formula; space group; theory; E_f [eV atom⁻¹]
PtS₁₀Sn₂Ta₂; P-3m1; rev-vdW-DF2; -0.73